Computed values

| Formula | System | Functional | Remark | Result |
|---|---|---|---|---|
| gaseous RuEt⁺ | triplet, rearranged, cation of: ethylruthenium | ωB97X-D3(BJ) | - | energy of zero-point vibrations 1.719 eV; harmonic wavenumber of the lowest-frequency vibration 344 1/cm; max. harmonic vib. freq. 3217 1/cm |
| gaseous GeH2(PH3) | name: dihydrido(phosphine)germanium | ωB97X-D3(BJ) | - | energy of zero-point vibrations 1.124 eV; harmonic wavenumber of the lowest-frequency vibration 166 1/cm; max. harmonic vib. freq. 2522 1/cm |
| gaseous Cu(dmap)2⁻ | singlet, rearranged, anion of: bis(1-dimethylamino-2-propoxo)copper | ωB97X-D3(BJ) | - | energy of zero-point vibrations 9.330 eV |
| gaseous Ge(dmamp)⁺ | singlet, cation of: (1-dimethylamino-2-methyl-2-propoxo)germanium | ωB97X-D3(BJ) | - | energy of zero-point vibrations 5.519 eV |
| gaseous InMeF2 | name: difluoro(methyl)indium | ωB97X-D3(BJ) | - | energy of zero-point vibrations 1.077 eV; harmonic wavenumber of the lowest-frequency vibration 69 1/cm; max. harmonic vib. freq. 3199 1/cm |
| gaseous MnMe(CO)3 | name: tricarbonyl(methyl)manganese | ωB97X-D3(BJ) | a ground state's spin is unsure | energy of zero-point vibrations 1.635 eV |
| gaseous HfEtCl⁻ | doublet, anion of: chloro(ethyl)hafnium | ωB97X-D3(BJ) | - | energy of zero-point vibrations 1.694 eV |
| gaseous W(O)Me⁺ | triplet, cation of: methyloxotungsten | ωB97X-D3(BJ) | - | energy of zero-point vibrations 1.028 eV; max. harmonic vib. freq. 3157 1/cm |
| gaseous BaF | name: barium monofluoride | ωB97X-D3(BJ) | - | energy of zero-point vibrations 0.029 eV; harm. freq. 470 1/cm |
| gaseous W(CO)5(NH3) | name: amminepentacarbonyltungsten | ωB97X-D3(BJ) | - | energy of zero-point vibrations 2.183 eV |
| gaseous SnMeBr2⁻ | singlet, anion of: dibromo(methyl)tin | ωB97X-D3(BJ) | - | energy of zero-point vibrations 0.998 eV; harmonic wavenumber of the lowest-frequency vibration 62 1/cm; max. harmonic vib. freq. 3151 1/cm |
| gaseous Si(O)MeF⁺ | doublet, cation of: fluoro(methyl)oxosilicon | ωB97X-D3(BJ) | - | energy of zero-point vibrations 1.157 eV; harmonic wavenumber of the lowest-frequency vibration 53 1/cm; max. harmonic vib. freq. 3164 1/cm |
| gaseous CoF2(NH2)⁺ | sextet, cation of: amidodifluorocobalt | ωB97X-D3(BJ) | a ground state's spin is unsure | energy of zero-point vibrations 0.775 eV; harmonic wavenumber of the lowest-frequency vibration 92 1/cm; max. harmonic vib. freq. 3538 1/cm |
| gaseous TaH2Cl3⁻ | doublet, anion of: trichlorodihydridotantalum | ωB97X-D3(BJ) | - | energy of zero-point vibrations 0.448 eV; harmonic wavenumber of the lowest-frequency vibration 75 1/cm; max. harmonic vib. freq. 1848 1/cm |
| gaseous Nb(O)Me2 | name: dimethyloxoniobium | ωB97X-D3(BJ) | - | energy of zero-point vibrations 1.951 eV |
| gaseous SiMe3(OtBu) | name: (tert-butoxy)trimethylsilane | ωB97X-D3(BJ) | - | energy of zero-point vibrations 6.504 eV |
| gaseous AlMe3(PH3)⁺ | doublet, cation of: trimethyl(phosphine)aluminium | ωB97X-D3(BJ) | - | energy of zero-point vibrations 3.608 eV |
| gaseous SbCl2(NMe2) | name: dichloro(dimethylamido)antimony | ωB97X-D3(BJ) | - | energy of zero-point vibrations 2.316 eV |
| gaseous In(C5Me5) | name: (pentamethylcyclopentadienyl)indium | ωB97X-D3(BJ) | - | energy of zero-point vibrations 6.052 eV |
| gaseous Ir(acac)(C4H6) | name: (acetylacetonato)(butadiene)iridium | ωB97X-D3(BJ) | - | energy of zero-point vibrations 5.549 eV |
| gaseous TiEt⁺ | triplet, rearranged, cation of: ethyltitanium | ωB97X-D3(BJ) | - | energy of zero-point vibrations 1.715 eV; harmonic wavenumber of the lowest-frequency vibration 200 1/cm; max. harmonic vib. freq. 3188 1/cm |
| gaseous TiCpH2 | name: (cyclopentadienyl)dihydridotitanium | ωB97X-D3(BJ) | - | energy of zero-point vibrations 2.591 eV |
| gaseous VCl⁺ | quartet, cation of: vanadium monochloride | ωB97X-D3(BJ) | - | energy of zero-point vibrations 0.031 eV; harm. freq. 503 1/cm |
| gaseous Ru(CO)4(PMe3)⁺ | doublet, cation of: tetracarbonyl(trimethylphosphine)ruthenium | ωB97X-D3(BJ) | - | energy of zero-point vibrations 4.081 eV |